Calculated properties

| compound | space group | case | method | remark | solution energy E_sol excluding zero-point energy [eV] | E_sol incl. r2SCAN ZPE [eV] |
|---|---|---|---|---|---|---|
| orthorhombic TiSi₂ | Fddd, no. 70 | V_Si–He complex, 1-fold Ti-coordinated He, E_f(V_Si) included, relative to He(g) and removed Si in its elemental phase | PBEsol on rescaled r2SCAN geometries | not checked against measurements | 4.12 | 4.21 |